Computed values

ZnSe (F-43m) with 6.25% of the Se atoms replaced by Cl (1.4×10²¹ cm⁻³), periodic charge-neutral doping, pristine r2SCAN lattice constants, SOC not included by LAK on r2SCAN geometries (remark: not checked against measurements; the sampled k-points may miss some valleys) → Fermi level relative to the conduction band minimum 1.214 eV
amorphous Si3N4 with 4.3 F and 4.3 NH per nm², etch step (*N)2(*NH)SiF + HCl(g) → (*N)(*NH)SiClF + *NH (HCl breaking the Si-N back bond (to *N)), at the Si that starts bonded to F at 1.59, N at 1.69, N at 1.80 and N at 1.84 Å, whose 1.80 Å bond breaks, 1.16 nm² cell by RPBE//r2SCAN+rVV10 (remark: r2SCAN+rVV10 missed its lab check on barriers; a ligand bridges two atoms, which the equation doesn't show; its edge-sharing tetrahedra may be unusually reactive; one patch of a glass that a learned potential made; one site of one small amorphous model; the surface is metastable, as it has a lower form) → back-reaction barrier 0.42 eV
clean (10-10) surface of wurtzite ZnO, F atom (in F5Mo; bonded to Mo; F-Mo 1.85 Å; one of 2 alike) of reacted MoF6 (split into F5MoO (with O from the slab, on Zn) and F (on Zn)), adsorbed at an areal density of 0.75/nm² by PBEsol ΔSCF on r2SCAN+rVV10 geometries (remark: not checked against measurements; other products may be lower; less sure, as electrons probably drifted into a level that the hole pulls down) → F 1s BE shift (reference: F attached to Mo in MoF6 vapor) -2.66 eV
clean (0001) surface of ruthenium, N atom (bonded to H, C and Si; one of 2 alike) of intact adsorbed SiH2(NHtBu)2, adsorbed at an areal density of 0.63/nm² by PBEsol ΔSCF on r2SCAN+rVV10 geometries (remark: not checked against measurements; at best metastable, as a reacted form is lower) → core-level N 1s binding-energy shift (relative to N bonded to H, C and Si in gaseous SiH2(NHtBu)2, after adding the adsorbate-free surface's work function) -0.65 eV
WSi2 (I4/mmm), Bi migration by the vacancy mechanism, on Si's site, paired with a vacancy of Si, rich limits set by the pure elements or spontaneous vacancies, ignoring other compounds by RPBE on r2SCAN geometries (remark: the same calculation in r2SCAN missed its lab check; may not be converged with the cell's size; diffusion in real samples may be far faster) → Q with thermal equilibrium vacancies (W-rich limit) 1.21 eV, Q with thermal equilibrium vacancies (Si-rich limit) 1.66 eV
isolated Au adatom on an h-BN monolayer by transition-state theory on rev-vdW-DF2 (remark: the same calculation in r2SCAN+rVV10 missed its lab check on barriers; the prefactor is assumed, and may be tenfold off; only a scale, as the barrier is under 3 kT) → hop frequency per pathway in the easiest direction at 25 °C 1e+12 s⁻¹, hop frequency per pathway in the easiest direction at 100 °C 1.9e+12 s⁻¹, hop frequency per pathway in the easiest direction at 250 °C 3.9e+12 s⁻¹, hop frequency per pathway in the easiest direction at 400 °C 6.3e+12 s⁻¹
zincblende GaAs (F-43m), Va_As-H_i, μ_tot(q = +1) = 1 μB, μ_tot(q = 0) = 0 μB by HISS (remark: one charge is never the lowest (negative U); such values missed their lab check) → vertical PL energy, conduction band electron captured by the defect at q = +1 0.33 eV, vertical optical transition energy for hole ionization at q = +1 1.39 eV
AbA/BcB/CaC/AbA/BcB-stacked 5L WSe2, stacking listed bottom to top, anions in uppercase by rev-vdW-DF2 (remark: not checked against measurements; sensitive to the choice of valence shells) → interlayer binding energy per van der Waals gap 22.48 meV/Å²
a-InGaZnO4 (6.9 OH/nm²), band of the O-H stretch of hydrogen-bonded OH bonded to Ga and In (the lower in wavenumber of 2 such; one mode per cell) at the reacting site before the step O-H* + O-SiH2(NEt2)* → (O)2SiH2* + HNEt2 (earlier: SiH2(NEt2)2 binds at O-H and loses NEt2 as HNEt2), 1.2 nm² per periodic cell by r2SCAN+rVV10 (remark: not checked against measurements; one small patch, and a learned potential made the glass) → infrared band strength per cell for out-of-plane polarisation 230 km/mol
Cu (Fm-3m), germanium as a solute on the (111) face, germanium coverage of one atom per 7.6 Å of step, on unreconstructed vicinal (332) with terraces of width 11.7 Å and close-packed B steps exposing triangular microfacets by r2SCAN+rVV10 on rescaled PBEsol geometries (remark: this method missed its lab check; sensitive to the k-mesh) → step-edge binding energy Eb (most favourable terrace site to most favourable step site, positive for attraction to the step) 0.19 eV, change in step line energy upon Ge segregation from the terrace to the step edge -25 meV/Å, log₁₀(θ_step/θ_terrace) for the most favorable step and terrace sites in the dilute Boltzmann limit at 25 °C 3.2, log₁₀(θ_step/θ_terrace) for the most favorable step and terrace sites in the dilute Boltzmann limit at 200 °C 2.0, log₁₀(θ_step/θ_terrace) for the most favorable step and terrace sites in the dilute Boltzmann limit at 400 °C 1.4
Hf (P6_3/mmc), fluorine interstitial migration, along the fastest diffusion direction, nearly isotropic by PBEsol + harmonic transition-state theory on rescaled r2SCAN geometries and vibrations (remark: not checked against measurements) → common logarithm of the diffusion constant in m² s⁻¹ at 100 °C -25.4, common logarithm of the diffusion constant in m² s⁻¹ at 400 °C -16.9, common logarithm of the diffusion constant in m² s⁻¹ at 800 °C -13.0, activation energy for diffusion from the Arrhenius slope at 400 °C 1.40 eV, base-10 logarithm of the Arrhenius prefactor for diffusion in m²/s at 400 °C -6.5
dissociation of gaseous Sb(NCO)3 into Sb(NCO)2 and NCO by r2SCAN-D4//ωB97X-D3(BJ) (remark: not checked against measurements) → bond cleavage energy at 0 K 3.28 eV
chlorinated α-Al2O3(0001), with 5.1 terminal Cl and 5.1 bridging OH per nm², Hf atom (in C9H24HfN3; bonded to 3 N, and to 2 Cl and O of the surface) of the adsorbed product of the step O-H* + Hf(NEtMe)4 → O-Hf(NEtMe)3* + HNEtMe, coverage 0.73 per nm² by HSE06 ΔSCF on r2SCAN+rVV10 geometries (remark: not checked against measurements; the product may have lower forms; less sure for a transition metal in a compound) → hafnium 4f7/2 photoemission binding-energy shift ΔEb, referenced to Hf bound to 4 N in tetrakis(ethylmethylamino)hafnium gas 3.62 eV
thermal ALD of RhSi on Si-terminated MnP-type RhSi(011) (axes b < a < c) from Rh(acac)(CO)2, then Si2H6, doses: 10 Pa for 2 s then 100 Pa for 10 s, with 5 s purges, acac: acetylacetonate by a mean-field microkinetic model on RPBE//rev-vdW-DF2 (worse than guessing on published processes) (remark: this model missed its lab check; growth from the precursor alone may be false; the precursor already loosens a ligand as it lands; the model has no sink for the precursor's carbon, so any that stays limits growth; saturation is unsure, as dense layers rebuild the surface; no growth of RhSi, with solid SiO2 favoured; that may be false, as this functional puts deposition too far uphill) → net number of Rh atoms deposited per unit area per cycle at 100 °C 0.0057 atoms/nm², net number of Si atoms deposited per unit area per cycle at 100 °C 0.0077 atoms/nm²
gas-phase dissociative electron attachment e⁻ + SiBr(NMe2)2 → SiBr(NMe2) + NMe2⁻ by CCSD(T)//ωB97X-D3(BJ) (remark: not checked against measurements) → 0 K thermochemical threshold energy 1.46 eV
Zr at the coincidence interface of Ir(111) with β-Si3N4(0001), one solute atom per 1.60 nm², matched at 25:3 surface cells, rotated by 30°, Si3N4 strained by 3.2% and 3.2% by DFT-PBEsol (remark: the same calculation in r2SCAN missed its lab check; an idealized interface, with no sites tried inside the Si3N4; the fracture surfaces are metastable; includes a transfer of charge that parted faces wouldn't have) → solute-induced change in the work of separation per solute atom in the Rice-Wang model, solute on the Si3N4 side after fracture (negative = embrittling) 2.25 eV